Computed values

r2SCAN+D3(BJ) run on tetragonal carbon disulfide (P4_2/mnm, tetragonal) finished: volume per atom = 26.9 A^3/atom
HSE06 run on rhombohedral Be2Zn3S3Te2 (R3m, rhombohedral), +1.8% shear strain between [0001] and [1-100] finished: mean nearest-neighbor separation = 2.304 Å, minimum first-shell distance around Be = 2.074 Å, distance from beryllium to the furthest atom in its first coordination sphere = 2.417 Å